compound, space group, theory, density of states within about 0.2 eV of the Fermi level [states/eV per atom], shear modulus (Hill average) [GPa], Young's modulus (Hill average) [GPa], elastic constant C11 [GPa], elastic constant C12 [GPa], elastic constant C13 [GPa]
Ti4CrPd3, P4/mmm, DFT-PBEsol, 1.167, 46.54, 128.1, 220.5, 129.2, 160.5